P-AuBr(001)/trigonal SrZn₂As₂(101̄1) heterojunction / r2SCAN+rVV10 with HSE06 band edges / VBO (AuBr − SrZn₂As₂) -1.99 eV / CBO (AuBr − SrZn₂As₂) -0.57 eV
wurtz-stannite Cu₂ZnSiS₄(110)/SnSe(100) (Pnma) heterojunction / r2SCAN+rVV10 with HSE06 band edges / VBO (Cu₂ZnSiS₄ − SnSe) -0.32 eV / CBO (Cu₂ZnSiS₄ − SnSe) 1.40 eV
β-In₂S₃(001)/tetragonal Cu₂CdSnS₄(001) heterojunction / r2SCAN+rVV10 with HSE06 band edges / VBO (In₂S₃ − Cu₂CdSnS₄) -0.90 eV / CBO (In₂S₃ − Cu₂CdSnS₄) -0.04 eV
R-3m Sr3P2O8(0001) on F-43m GaP(110) / r2SCAN+rVV10 with HSE06 band edges / VBO (Sr₃P₂O₈ − GaP) -0.26 eV / CBO (Sr₃P₂O₈ − GaP) 5.06 eV
P41212 SiO2(101) on R-3 CaPtF6(01-12) / r2SCAN+rVV10 with HSE06 band edges / VBO (SiO₂ − CaPtF₆) -0.08 eV / CBO (SiO₂ − CaPtF₆) 2.83 eV
fluorite-type HgF₂(100)/rhombohedral CaCN₂(011̄2) heterojunction / r2SCAN+rVV10 with HSE06 band edges / VBO (HgF₂ − CaCN₂) -1.94 eV / CBO (HgF₂ − CaCN₂) -4.30 eV
rhombohedral LaCuO₂(011̄2)/rhombohedral NaHoS₂(101̄4) heterojunction / r2SCAN+rVV10 with HSE06 band edges (remark: 4f levels left out) / VBO (LaCuO₂ − NaHoS₂) -0.42 eV / CBO (LaCuO₂ − NaHoS₂) 0.29 eV
zircon-type YVO₄(110)/cubic ScN(100) heterojunction / r2SCAN+rVV10 with HSE06 band edges / VBO (YVO₄ − ScN) -3.97 eV / CBO (YVO₄ − ScN) -0.44 eV
P42/nmc HfO2(101) on R-3m RbSmO2(0001) / r2SCAN+rVV10 with HSE06 band edges (remark: 4f levels left out) / VBO (HfO₂ − RbSmO₂) -5.25 eV / CBO (HfO₂ − RbSmO₂) -3.83 eV
tetragonal BaSe₃(100)/zircon-type YVO₄(100) heterojunction / r2SCAN+rVV10 with HSE06 band edges / VBO (BaSe₃ − YVO₄) 3.37 eV / CBO (BaSe₃ − YVO₄) 0.78 eV
rhombohedral Bi₂Te₂S(0001)/wurtz-stannite Cu₂HgSiS₄(010) heterojunction / r2SCAN+rVV10 with HSE06 band edges / VBO (Bi₂Te₂S − Cu₂HgSiS₄) 0.51 eV
cubic SiGe(110)/cubic Rb₂S(110) heterojunction / r2SCAN+rVV10 with HSE06 band edges / VBO (SiGe − Rb₂S) 2.62 eV / CBO (SiGe − Rb₂S) 0.66 eV
hexagonal WSe₂(0001)/tetragonal Si₃Ge(110) [diamond structure (100)] heterojunction / r2SCAN+rVV10 with HSE06 band edges / VBO (WSe₂ − Si₃Ge) -0.46 eV / CBO (WSe₂ − Si₃Ge) 0.13 eV
rhombohedral BaNiF₆(112̄0)/rhombohedral MgPdF₆(213̄2̄) heterojunction / r2SCAN+rVV10 with HSE06 band edges / VBO (BaNiF₆ − MgPdF₆) -0.76 eV / CBO (BaNiF₆ − MgPdF₆) -1.01 eV
rhombohedral CuInO₂(112̄0)/cubic GaAs(110) heterojunction / r2SCAN+rVV10 with HSE06 band edges / VBO (CuInO₂ − GaAs) -0.88 eV / CBO (CuInO₂ − GaAs) -0.50 eV
orthorhombic La₂TiO₅(001)/cubic Cu₃TaS₄(110) heterojunction / r2SCAN+rVV10 with HSE06 band edges / VBO (La₂TiO₅ − Cu₃TaS₄) -1.84 eV / CBO (La₂TiO₅ − Cu₃TaS₄) 0.41 eV
Cmcm KCuO2(010) on P6322 BaAl2O4(0001) / r2SCAN+rVV10 with HSE06 band edges / VBO (KCuO₂ − BaAl₂O₄) -0.93 eV / CBO (KCuO₂ − BaAl₂O₄) -3.62 eV
I-42d AgAlS2(110) on I-42d MgGeP2(110) / r2SCAN+rVV10 (remark: not checked against measurements) / VBO (AgAlS₂ − MgGeP₂) -0.63 eV / CBO (AgAlS₂ − MgGeP₂) 0.21 eV
cubic CdSe(110)/trigonal MgCl₂(0001) heterojunction / r2SCAN+rVV10 with HSE06 band edges / VBO (CdSe − MgCl₂) 2.85 eV / CBO (CdSe − MgCl₂) -2.76 eV
cubic GeTe(100)/cubic CoCr₂O₄(100) heterojunction / r2SCAN+rVV10 with HSE06 band edges / VBO (GeTe − CoCr₂O₄) 2.04 eV / CBO (GeTe − CoCr₂O₄) -1.53 eV
β-Mg₂V₂O₇(001)/tetragonal MgF₂(100) heterojunction / r2SCAN+rVV10 with HSE06 band edges / VBO (Mg₂V₂O₇ − MgF₂) 2.73 eV / CBO (Mg₂V₂O₇ − MgF₂) -2.68 eV
cubic CdTe(110)/tetragonal HgCdTe₂(100) [zincblende (110)] heterojunction, fit 4 / r2SCAN+rVV10 with dielectric-dependent hybrid r2SCAN band edges (remark: this method missed its lab check) / VBO (CdTe − HgCdTe₂) -0.39 eV / CBO (CdTe − HgCdTe₂) 0.72 eV
hexagonal Si₃N₄(101̄0)/trigonal CaMg₂As₂(0001) heterojunction / r2SCAN+rVV10 with HSE06 band edges / VBO (Si₃N₄ − CaMg₂As₂) -1.94 eV / CBO (Si₃N₄ − CaMg₂As₂) 2.00 eV
rhombohedral YOF(0001)/monoclinic YNbO₄(221̄) heterojunction / r2SCAN+rVV10 with HSE06 band edges / VBO (YOF − YNbO₄) 0.23 eV / CBO (YOF − YNbO₄) 1.70 eV
R-3m KPrO2(10-14) on P213 FeSi(110) / r2SCAN+rVV10 with HSE06 band edges (remark: 4f levels left out) / VBO (KPrO₂ − FeSi) -1.76 eV / CBO (KPrO₂ − FeSi) 1.80 eV
palmierite-type Sr₃V₂O₈(0001)/tetragonal Sr₃SiO₅(110) heterojunction / r2SCAN+rVV10 with HSE06 band edges / VBO (Sr₃V₂O₈ − Sr₃SiO₅) -1.58 eV / CBO (Sr₃V₂O₈ − Sr₃SiO₅) -1.96 eV
defect chalcopyrite ZnAl₂Se₄(100)/tetragonal BaSrTi₂O₆(110) [perovskite (100)] heterojunction / r2SCAN+rVV10 with HSE06 band edges / VBO (ZnAl₂Se₄ − BaSrTi₂O₆) -0.69 eV / CBO (ZnAl₂Se₄ − BaSrTi₂O₆) -0.77 eV
tetragonal KInTe₂(110)/trigonal Mg₃Nb₆O₁₁(101̄0) heterojunction / r2SCAN+rVV10 with HSE06 band edges / VBO (KInTe₂ − Mg₃Nb₆O₁₁) -0.66 eV / CBO (KInTe₂ − Mg₃Nb₆O₁₁) -0.23 eV
defect chalcopyrite ZnIn₂Se₄(100)/tetragonal CaHI(001) heterojunction / r2SCAN+rVV10 with HSE06 band edges / VBO (ZnIn₂Se₄ − CaHI) -0.16 eV / CBO (ZnIn₂Se₄ − CaHI) -2.26 eV
tetragonal BaSe₃(100)/trigonal Cs₂PtC₂(112̄0) heterojunction / r2SCAN+rVV10 with HSE06 band edges / VBO (BaSe₃ − Cs₂PtC₂) -1.17 eV / CBO (BaSe₃ − Cs₂PtC₂) -0.83 eV
Ia-3 La2O3(110) on Pm-3m BaSnO3(110) / r2SCAN+rVV10 with HSE06 band edges / VBO (La₂O₃ − BaSnO₃) 1.28 eV / CBO (La₂O₃ − BaSnO₃) 3.61 eV
tetragonal AlInAs₂(100) [zincblende (110)]/cubic CdSe(110) heterojunction / HSE06 hybrid DFT (remark: not checked against measurements) / VBO (AlInAs₂ − CdSe) 0.82 eV / CBO (AlInAs₂ − CdSe) 0.84 eV